Compound, System, Method, Remark, Hf 4f7/2 BE shift from the substrate signal [eV]
"hydroxylated monoclinic HfO2(-111), with 2.3 terminal OH and 2.3 bridging OH per nm²", "surface Hf atom (bonded to 7 O; 1.8 Å below the adsorbate-free surface's top heavy atom) beside reacted EtCOOH (split into C3H5O2 (on Hf) and H (on O)), coverage 0.76 per nm²", HSE06 ΔSCF on r²SCAN+rVV10 geometries, "its lab check passed, but had no case like this; other products may be lower; less sure for a transition metal in a compound", 0.18